Compound  Symmetry  Case  Method  Result
ordered Mg0.75Cd0.25Te  P-43m, cubic  Ca(Cd) defect, atomically ordered alloy  r2SCAN+rVV10  Bader charge of the Ca atom (defect charge 0) 1.47 e
CaF2(111)  -  top Ca atom (originally bonded to 7 F) carrying 1 CO, 1.52 nm² cell  r2SCAN+rVV10  Bader charge of the Ca atom 1.69 e; total Bader charge of the ligands 0.01 e; outward displacement of the Ca atom 0.04 Å; length of the Ca atom's shortest bond to the surface 2.35 Å; number of the Ca atom's remaining bonds to the surface 7